Simulation summary

At the WC level, Sr2Pd3ZnSi4 (P-4m2) shows a formation energy of -0.66 eV atom⁻¹.
At the HSE06 level, Ca3RhGa3Ge2 (P-62m) (remark: doubtful: it includes the strain energy of another functional's geometry) shows a formation energy of -0.64 eV atom⁻¹.
At the r²SCAN level, KLi2LuSb2 (P-3m1) shows a formation energy of -0.88 eV atom⁻¹.
At the PBEsol level, Co2Ni (I41/amd) shows a formation energy of 0.00 eV atom⁻¹.
According to PBEsol, AgPd3Zn2Si4 (C2) has a formation energy of -0.26 eV atom⁻¹.
At the HSE06 level, PbCd3S4 (Cm) shows a formation energy of -0.65 eV atom⁻¹.
According to RPA@r2SCAN, ReMo2WB8 (Pm) has a formation energy of -0.33 eV atom⁻¹.
At the r²SCAN level, MgZr2Rh (P4mm) shows a formation energy of -0.44 eV atom⁻¹.
At the PET-OMAD-S (machine-learned potential) level, RbScHgBr6 (P312) shows a formation energy of -1.44 eV atom⁻¹.
According to r²SCAN, BaOsF6 (R-3) has a formation energy of -2.83 eV atom⁻¹.
At the MACE-MPA-0 (machine-learned potential) level, Cr2SbTe6 (P-31m) (remark: not the ground state) shows a formation energy of -0.18 eV atom⁻¹.
According to r²SCAN, Ni2Pt2AlSi7 (Fmm2) has a formation energy of -0.46 eV atom⁻¹.
According to WC, bismuth ferrite (R-3c) (remark: doubtful: it includes the strain energy of another functional's geometry) has a formation energy of -1.24 eV atom⁻¹.
At the TM level, Au6InBi5 (R32) (remark: doubtful: it includes the strain energy of another functional's geometry) shows a formation energy of -0.02 eV atom⁻¹.
At the PBEsol level, Pb3CdSnTe5 (Cm) (remark: doubtful: it relaxed to a cell whose proportions differ from the given one's by over 8%) shows a formation energy of -0.33 eV atom⁻¹.
According to PET-OMat-S (machine-learned potential), AlGa3PAs2Sb (P1) has a formation energy of -0.31 eV atom⁻¹.
According to r²SCAN, HfZr3Ti4Pd4 (I4mm) has a formation energy of -0.47 eV atom⁻¹.
According to r²SCAN, BPSe4 (I-4) has a formation energy of -0.14 eV atom⁻¹.
At the SevenNet-l3i5 (machine-learned potential) level, CdSn5TeS5 (Cm) shows a formation energy of -0.40 eV atom⁻¹.
According to PET-OMAD-S (machine-learned potential), HfZr4N (P-1) has a formation energy of -0.69 eV atom⁻¹.
According to r2SCAN+D3(BJ)-ATM, MgZn6O7 (R3m) has a formation energy of -1.81 eV atom⁻¹.
According to PET-OMat-S (machine-learned potential), NbRuNiAl (I-4m2) has a formation energy of -0.43 eV atom⁻¹.
According to vdW-DF3-opt1, Ti6AlSn (P-3m1) (remark: doubtful: it includes the strain energy of another functional's geometry) has a formation energy of -0.30 eV atom⁻¹.
According to vdW-DF-cx, an isolated sheet of InRhBr6 (C2) (1L nanosheet) has a formation energy of -0.87 eV atom⁻¹.